r²SCAN run on tetragonal Ti₄GaAl [P4/mmm] finished: 3p orbital population per Al atom (occupied states) = 2.6, Al 3p-band center vs. EF (occupied states) = -2.72 eV
r2SCAN+rVV10 run on ZnSeO3 [C2/m] finished: 3d orbital population per Zn atom (occupied states) = 9.9, occupied Zn 3d band center relative to the valence band maximum = -4.80 eV, 4p orbital population per Se atom (occupied states) = 2.1, occupied Se 4p band center relative to the valence band maximum = -5.33 eV, 2p orbital population per O atom (occupied states) = 5.0, occupied O 2p band center relative to the valence band maximum = -3.41 eV
r²SCAN run on tetragonal RbCO [I4/mmm] finished: 4p orbital population per Rb atom (occupied states) = 6.0, occupied Rb 4p band center relative to the valence band maximum = -11.16 eV, 2p orbital population per C atom (occupied states) = 2.5, occupied C 2p band center relative to the valence band maximum = -3.82 eV, 2p orbital population per O atom (occupied states) = 4.9, occupied O 2p band center relative to the valence band maximum = -4.69 eV
r²SCAN run on orthorhombic SrAl₂(PO₄)₂F₂ [P2₁2₁2₁] finished: 3p orbital population per Al atom (occupied states) = 0.7, occupied Al 3p band center relative to the valence band maximum = -5.16 eV, 3p orbital population per P atom (occupied states) = 1.1, occupied P 3p band center relative to the valence band maximum = -5.04 eV, 2p orbital population per O atom (occupied states) = 5.1, occupied O 2p band center relative to the valence band maximum = -2.66 eV